Computed values

Crystal, Space group, Theory, Remark, Result
AlSiP, Cm, r2SCAN+D3(BJ), -, average electronic part of the relative permittivity 9.036; long-wavelength index of refraction (isotropic average) 3.006
BeMgZn2Te4, No. 111, r²SCAN, -, average electronic part of the relative permittivity 6.839; long-wavelength index of refraction (isotropic average) 2.615; Δn (ne − no) -0.002
CsMg2Zn2As3, No. 47, GGA-PBEsol, doubtful, average electronic part of the relative permittivity 10.11; average κL at room temperature 1.506 W/(m K); average lattice thermal conductivity of the isotopically pure crystal at room temperature 1.528 W/(m K); long-wavelength index of refraction (isotropic average) 3.180
Sc2AsPO6, No. 160, DFT-LDA, -, average electronic part of the relative permittivity 4.046; long-wavelength index of refraction (isotropic average) 2.011; Δn (ne − no) -0.143